{"compound": "CsAlTe2", "space_group": "C2/c", "method": "MGGAC", "average electron effective mass [m0]": 0.70}
{"compound": "Zn4Sn3SiP8", "space_group": "C2", "method": "r2SCAN", "average electron effective mass [m0]": 0.37}
{"compound": "monoclinic Pd2GeO6", "space_group": "C2/m, no. 12", "system": "two-dimensional crystal, 3-layer-thick film", "method": "r2SCAN+D3(BJ)-ATM", "average electron effective mass [m0]": 1.04}
{"compound": "monoclinic BaSrS12", "space_group": "C2, no. 5", "method": "PBEsol", "remark": "doubtful", "average electron effective mass [m0]": 1.57}
{"compound": "ScSbSe2S", "space_group": "Pm", "method": "rVV10", "average electron effective mass [m0]": 0.73}
{"compound": "monoclinic Li3PS3O", "space_group": "Cm, no. 8", "method": "TASK", "average electron effective mass [m0]": 1.03}
{"compound": "monoclinic GaAl4As2Sb3", "space_group": "Cm, no. 8", "method": "r2SCAN+rVV10", "average electron effective mass [m0]": 0.36}
{"compound": "Rb2CuAuCl2Br4", "space_group": "I4/mmm", "method": "HSE06", "average electron effective mass [m0]": 0.31}
{"compound": "monoclinic Cs2SrGe2Se4", "space_group": "C2/m, no. 12", "method": "r2SCAN", "average electron effective mass [m0]": 0.34}
{"compound": "Rb2KV3Cl18", "space_group": "Imm2", "method": "r2SCAN", "remark": "doubtful", "average electron effective mass [m0]": 1.92}
{"compound": "ZrTi2Pt3Si3", "space_group": "P3m1", "method": "TM", "average electron effective mass [m0]": 0.52}
{"compound": "tetragonal CaZnGe2N4", "space_group": "I-4, no. 82", "method": "HSE06", "average electron effective mass [m0]": 0.22}
{"compound": "rhombohedral KIrSe2", "space_group": "R-3m, no. 166", "method": "PBEsol", "average electron effective mass [m0]": 0.30}
{"compound": "rhombohedral ScSiSe3", "space_group": "R-3, no. 148", "system": "two-dimensional crystal, thickness 1 layer", "method": "HSE12", "average electron effective mass [m0]": 0.47}
{"compound": "tetragonal Mg2CdHgSe4", "space_group": "I-4, no. 82", "method": "PBEsol", "average electron effective mass [m0]": 0.12}
{"compound": "monoclinic CaCdC4N4S4", "space_group": "C2, no. 5", "method": "PBEsol+D3(BJ)", "average electron effective mass [m0]": 1.01}